First-principles data

| compound | case | method | remark | shortest Br_ads–W_surf bond distance [Å] |
|---|---|---|---|---|
| adsorbed HBr on bare W(110) | undissociated, 0.88 molecules/nm² | RPBE | at best metastable, as a reacted form is lower in r2SCAN+rVV10 | 2.90 |